Q: What does DFT (r2SCAN) give for ZnAu2Ti (P4/mmm)?
A: The rigidity modulus is 46.9 GPa, the Young's modulus of elasticity is 127 GPa, the Poisson ratio (ν) is 0.35, the density ρ is 12.9 g/cm3, the bulk modulus −V(∂P/∂V) is 142 GPa and the universal anisotropy index (5G_V/G_R + K_V/K_R − 6) is 1.1.

Q: What does DFT (r2SCAN) give for Sn4Mg7La3 (C2/m)?
A: The rigidity modulus is 34.3 GPa, the Young's modulus of elasticity is 84.1 GPa, the Poisson ratio (ν) is 0.23, the density ρ is 4.80 g/cm3, the bulk modulus −V(∂P/∂V) is 50.4 GPa and the universal anisotropy index (5G_V/G_R + K_V/K_R − 6) is 0.50.

Q: What does DFT (r2SCAN) give for Al2La5Ge (I4/mcm)?
A: The rigidity modulus is 23.7 GPa, the Young's modulus of elasticity is 60.8 GPa, the Poisson ratio (ν) is 0.28, the density ρ is 5.69 g/cm3, the bulk modulus −V(∂P/∂V) is 45.8 GPa and the universal anisotropy index (5G_V/G_R + K_V/K_R − 6) is 0.61.

Q: What does DFT (r2SCAN) give for Ag4Ti (I4/m)?
A: The rigidity modulus is 42.9 GPa, the Young's modulus of elasticity is 114 GPa, the Poisson ratio (ν) is 0.33, the density ρ is 9.36 g/cm3, the bulk modulus −V(∂P/∂V) is 111 GPa and the universal anisotropy index (5G_V/G_R + K_V/K_R − 6) is 1.2.

Task: estimate the DFT (r2SCAN) result for In3RuSc4 (P4/mmm).
Answer: rigidity modulus 38.9 GPa, Young's modulus of elasticity 101 GPa, Poisson ratio (ν) 0.30, density ρ 6.23 g/cm3, bulk modulus −V(∂P/∂V) 81.7 GPa and universal anisotropy index (5G_V/G_R + K_V/K_R − 6) 3.7

Task: estimate the DFT (r2SCAN) result for CuY3S2 (Immm).
Answer: rigidity modulus 42.8 GPa, Young's modulus of elasticity 110 GPa, Poisson ratio (ν) 0.28, density ρ 4.99 g/cm3, bulk modulus −V(∂P/∂V) 83.0 GPa and universal anisotropy index (5G_V/G_R + K_V/K_R − 6) 0.75

Q: What does DFT (r2SCAN) give for Mg2Ir3Sn2 (R-3m)?
A: The rigidity modulus is 62.2 GPa, the Young's modulus of elasticity is 163 GPa, the Poisson ratio (ν) is 0.31, the density ρ is 11.6 g/cm3, the bulk modulus −V(∂P/∂V) is 137 GPa and the universal anisotropy index (5G_V/G_R + K_V/K_R − 6) is 0.59.

Task: estimate the DFT (r2SCAN) result for MgCuAuIn (F-43m).
Answer: rigidity modulus 21.6 GPa, Young's modulus of elasticity 60.3 GPa, Poisson ratio (ν) 0.40, density ρ 9.64 g/cm3, bulk modulus −V(∂P/∂V) 97.8 GPa and universal anisotropy index (5G_V/G_R + K_V/K_R − 6) 19

Q: What does DFT (r2SCAN) give for Pd4Mg4Sr3 (Immm)?
A: The rigidity modulus is 22.9 GPa, the Young's modulus of elasticity is 59.9 GPa, the Poisson ratio (ν) is 0.31, the density ρ is 5.04 g/cm3, the bulk modulus −V(∂P/∂V) is 51.3 GPa and the universal anisotropy index (5G_V/G_R + K_V/K_R − 6) is 0.41.

Q: What does r2SCAN+U give for Co-åkermanite (CoCa2Si2O7)?
A: The rigidity modulus is 34.2 GPa, the Young's modulus of elasticity is 91.7 GPa, the Poisson ratio (ν) is 0.34, the density ρ is 3.33 g/cm3, the bulk modulus −V(∂P/∂V) is 96.6 GPa and the universal anisotropy index (5G_V/G_R + K_V/K_R − 6) is 0.88.

Q: What does DFT (r2SCAN) give for Al6Ag5 (Cm)?
A: The rigidity modulus is 30.1 GPa, the Young's modulus of elasticity is 82.0 GPa, the Poisson ratio (ν) is 0.36, the density ρ is 6.44 g/cm3, the bulk modulus −V(∂P/∂V) is 99.6 GPa and the universal anisotropy index (5G_V/G_R + K_V/K_R − 6) is 0.41.

Task: estimate the DFT (r2SCAN) result for Ru6ScP4 (P-6m2).
Answer: rigidity modulus 110 GPa, Young's modulus of elasticity 289 GPa, Poisson ratio (ν) 0.31, density ρ 8.58 g/cm3, bulk modulus −V(∂P/∂V) 255 GPa and universal anisotropy index (5G_V/G_R + K_V/K_R − 6) 0.11